formula  symmetry  system  method  remark  result
Ca1 N4 P2  #9  neutral V_N center (site 2 of 4), 28 atoms/cell  DFT-HSE06  -  calculated widest band gap in the vicinity of the Fermi level 1.831 eV; calculated energy separation between the highest filled and lowest empty states 1.440 eV; total spin moment m_s of the cell 1 Bohr magnetons; highest spin moment of any atom 0.186 Bohr magnetons
Si1 Ti1 (100)  #65  film thickness 12.6 Å  DFT-r2SCAN  doubtful  mean density of states in a window of roughly ±0.2 eV centred on E_F 0.555 states/eV per atom
Pb3 Se3 Sn1 Te1  #38  neutral Te_Se center (next to 5 Pb and 1 Sn), 32-atom cell, μ_i = μ_i(pure element)  DFT-r2SCAN  -  E_form 0.28 eV
Hf4Ti3CN6  R3m  -  optB86b-vdW  -  mean density of states in a window of roughly ±0.4 eV centred on E_F 0.348 states/eV per atom
TaPt3Se8  P-3m1  P substituting for Se (site 2 of 4), 1 in 24  r2SCAN+D3(BJ)  -  energy of substitution 0.67 eV
Al8PAs3Sb4  Pm  neutral Al vacancy (site 5 of 8), 32-atom cell, from the pure elements  DFT-PBEsol  -  E_form 2.30 eV
Ge1 O4 Ti1 (110)  #12  film thickness 7.0 Å  DFT-PBEsol  -  E_surf 0.61 J/m2
O2 Si1  #182  Au_Si center, 1/12 substitution  DFT-PBEsol  -  total spin moment m_s of the cell 3 Bohr magnetons; highest spin moment of any atom 0.917 Bohr magnetons
Ga2 In4 Se3 Te3  #8  nanosheet, 1 monolayer  HISS  -  calculated minimum vertical band gap 2.153 eV
B2 C1 Nd1 Rh2 (100)  #139  film thickness 5.7 Å  DFT-PBEsol  -  E_surf 2.11 J/m2
Mo1 Ru1  #5  -  DFT-r2SCAN  -  mean atomic volume 14.6 Å^3/atom
RbAgS3  -  (001) film, about 10 Å thick (on the ordered crystal's own axes), with Se for the outermost S  DFT-PBEsol  -  average nearest-neighbor distance 2.414 Å; vertical distance between the top and bottom atoms 9.892 Å; substituent–host nearest-neighbor distance in the film 2.238 Å
Al1 Si2 Y1 (10-11)  #164  film thickness 10.1 Å  vdW-DF2  -  electron work function 4.06 eV
Fe1 Rb1 S2 (001)  #15  film thickness 7.2 Å  DFT-PBEsol  -  highest spin moment of any atom 2.150 Bohr magnetons; mean density of states in a window of roughly ±0.2 eV centred on E_F 0.557 states/eV per atom; spin polarization near the Fermi level -77.57 %
Fe2Ge3  P-4c2  neutral C interstitial, 40-atom cell, Ge-rich  DFT-r2SCAN  doubtful  E_form 2.70 eV
Fe6GaSi  P4/mmm  -  DFT (LDA)  -  mean density of states in a window of roughly ±0.4 eV centred on E_F 0.995 states/eV per atom; spin polarization near the Fermi level -3.60 %; highest spin moment of any atom 2.512 Bohr magnetons
Ni3 Sc2 Zn1 (10-10)  #194  film thickness 12.9 Å  optB88-vdW  doubtful: it includes the strain energy of another functional's geometry  E_surf 2.12 J/m2
Au1 Cu2 La4 Ru1  #25  -  vdW-DF-cx  doubtful: it includes the strain energy of another functional's geometry  ΔH_f -0.27 eV per atom
Co1 O6 Pt2 (11-20)  #162  film thickness 10.2 Å  DFT-PBEsol  -  electron work function 6.42 eV
Ge3 Si1 Ta2  #38  -  SCAN+rVV10  doubtful: it includes the strain energy of another functional's geometry  ΔH_f -0.25 eV per atom
Nb5 Ta2  -  film, in (0001) orientation,, ~13 Å thick ({111} of the parent cubic lattice), outermost Ta replaced by V  DFT-r2SCAN  doubtful  electron work function 3.92 eV
Be1 C1 N2  -  film, in (100) orientation,, roughly 9 angstroms thick, using the ordered phase's crystallographic axes  DFT-HSE06  -  calculated minimum vertical band gap 5.521 eV
Ag1 Pt3  #187  -  DFT-r2SCAN  -  lattice parameter a 2.761 Å; c-axis lattice parameter 9.502 Å
Ba3 Ni1 O9 Ru2  #164  Re_Ru center, 1/4 substitution  DFT-r2SCAN  not the ground state  lattice parameter a 5.678 Å; c-axis lattice parameter 6.977 Å; mean distance between the dopant and its 6 nearest neighbours 1.916 Å; relative change in mean atomic volume 0.186 %
Cd1 Mg1 S1 Te1 (11-20)  #160  film thickness 8.6 Å  DFT-HSE06  -  electron affinity (EA) 3.49 eV
Rh5 V1 (010)  #65  film thickness 22.5 Å  LDA (VWN)  -  mean density of states in a window of roughly ±0.2 eV centred on E_F 0.920 states/eV per atom
NbMoCr4  F-43m  neutral Mo-on-Cr antisite, 24-atom cell  DFT-r2SCAN  -  mean density of states in a window of roughly ±0.4 eV centred on E_F 1.174 states/eV per atom
Cu1 Si1 Y1 (11-20)  #194  film thickness 6.1 Å  DFT-PBEsol  -  E_surf 1.87 J/m2
S9 Ta1 Te1 W4  #160  neutral V_S center (site 6 of 9), 45-atom cell, μ_i = μ_i(pure element)  r2SCAN+rVV10  -  E_form 3.17 eV
MgY2Ni  P4/mmm  -  DFT-HSE06  -  mean density of states in a window of roughly ±0.4 eV centred on E_F 0.575 states/eV per atom; Hill shear modulus 25.43 GPa; aggregate Young's modulus Y (VRH) 65.71 GPa; stiffness matrix element C11 114.8 GPa; stiffness matrix element C12 25.99 GPa; stiffness matrix element C13 40.67 GPa
Cu11 Ga3  #6  In_Ga center (site 1 of 2), 1/6 substitution  DFT (LDA)  -  mean density of states in a window of roughly ±0.4 eV centred on E_F 0.295 states/eV per atom
Al5 Pd2 Zr1 (100)  #139  film thickness 6.1 Å  DFT-r2SCAN  -  average nearest-neighbor distance 2.580 Å; film thickness t from the outermost nuclear positions 4.186 Å; smallest interatomic separation 2.471 Å